1. HfMg2N4Ti (P2/m, no. 10): HSE a 5.352 angstrom, unit-cell parameter b 3.098 angstrom, c 5.354 angstrom, mass per unit volume 6.567 g/cc, mean nearest-neighbour distance 2.145 angstrom, conventional unit-cell parameter β 109.4 °
2. Sc2Ga2AlN5 (R3m): GGA-PBEsol wavenumber of the lowest-lying optical phonon at the Brillouin zone centre (negative if imaginary) 95.60 cm⁻¹, mean clamped-ion dielectric constant 8.364, zero-frequency electronic refractive index (directional average) 2.892, extraordinary minus ordinary refractive index -0.053